Formula	System	Method	Remark	Rh 3d5/2 core-level binding energy (CLBE, Fermi-level reference, aligned to one measured peak) [eV]	XPS chemical shift of Rh 3d5/2 from the substrate component [eV]
uncovered (111) face of rhodium	surface Rh atom (bonded to 9 Rh, and to Zn of the adsorbate; level with the adsorbate-free surface's top heavy atom; one of 3 alike) beside reacted ZnEt2 (split into C2H5Zn (on Rh) and C2H5 (on Rh)), surface coverage 1.01 nm⁻²	RPBE ΔSCF on r2SCAN+rVV10 geometries	its lab check passed, but had no case like this; other products may be lower	306.80	-0.42